When C10H13N5O4 (P21) is calculated with r²SCAN+rVV10, the 2p-projected electron count per N site in the occupied bands is 3.6 and the nitrogen 2p band centre (filled states only, valence band top at zero) is -4.58 eV.
When hexagonal LaZn5 (P6/mmm) is calculated with r2SCAN, the CIE L* is 84, the redness (a*) is -5, the b* is -1 and the metric chroma C*ab is 5.
We ran r2SCAN on monoclinic Th2(BO4)(PO4) (P21/c) and found that its bulk modulus K is 149 GPa.
When cubic Na8HfP4 (Fd-3m) is calculated with r2SCAN, the ratio of bulk modulus to shear modulus is 1.92, the longitudinal speed of sound is 4.38 km s⁻¹, the transverse sound velocity is 2.43 km s⁻¹, the average speed of sound is 2.71 km s⁻¹, the Debye temperature TD is 279 K and the κL,min is 0.62 W/m·K.
When tetragonal AgPtF4 (I4/mcm) is calculated with r²SCAN shifted to the HSE06 gap, the computed absorption onset energy minus bandgap is 0.09 eV, the direct absorption onset at α = 10 μm⁻¹ is 1.79 eV, the absorption coefficient at 589 nm from direct transitions is 67 per μm and the ideal PCE at 0.5 μm absorber thickness (direct transitions only) is 28.0 %.
We ran r2SCAN on LaNi2Ge3 (I4/mmm) and found that its Ni–Ge nearest-neighbor distance is 2.37 Å and its La–Ge nearest-neighbor distance is 3.15 Å.
When Tb2O3 (P-3m1) is calculated with r2SCAN, the formation energy per atom is -3.8 eV atom⁻¹. When Tb2O3 (C-type, Ia-3) is measured, the formation enthalpy is -1864 kJ/mol, or -3.864 eV/atom.
We ran r²SCAN+rVV10 on monoclinic C14H15NO7 (P21) and found that its energy separation ΔE to the next valence band is 0.00 eV.
We ran r2SCAN on hexagonal SrLa3Rh (P63/mmc) and found that its net magnetic moment μ is 0.2 μB per atom.
When ZnGa6Sn (P4/mmm) is calculated with r2SCAN, the 5s-projected electron count per Sn site in the occupied bands is 1.5, the occupied Sn 5s band center relative to the Fermi level is -6.47 eV, the 5p-projected electron count per Sn site in the occupied bands is 2.2 and the occupied Sn 5p band center relative to the Fermi level is -3.93 eV.
We ran r2SCAN on cubic NiMn2S4 (Fd-3m) and found that its average volume per atom is 17 Å^3/atom.
We ran r2SCAN on Fe2P-type Pt2Ge and found that its volume-normalised absorption cross-section of a small spherical particle in water over 400–700 nm is 13 μm²/μm³ and its volume-normalised absorption cross-section of a small spherical particle in water over 700–1350 nm is 3.8 μm²/μm³.
When orthorhombic Ag3VS4 (Pmn21) is calculated with r2SCAN, the ratio of bulk modulus to shear modulus is 5.43, the longitudinal speed of sound is 3.90 km s⁻¹, the transverse sound velocity is 1.50 km s⁻¹, the average speed of sound is 1.70 km s⁻¹, the Debye temperature TD is 180 K and the κL,min is 0.49 W/m·K.
When orthorhombic LiH2SeI (Pmma) is calculated with r²SCAN+rVV10 shifted to the HSE06 gap, the refractive index na at 589 nm is 1.87, the refractive index nb at 589 nm is 2.01 and the nc(589 nm) is 2.14.
We ran r²SCAN+U on K2CuCdF6 (Cmmm) and found that its net magnetic moment μ is 0.0 μB per atom.
When tetragonal SrCoRhP2 (I-4m2) is calculated with r2SCAN, the magnitude of the Co quadrupole coupling constant is 1.74 MHz, the Co NQR frequency ν_NQR (highest line) is 0.372 MHz, the principal component of the electric field gradient at the rhodium site is 1.67 ×10²¹ V/m², the asymmetry parameter of the electric field gradient at Rh is 0.07, the principal component of the electric field gradient at the phosphorus site is -0.14 ×10²¹ V/m² and the asymmetry parameter of the electric field gradient at P is 0.62.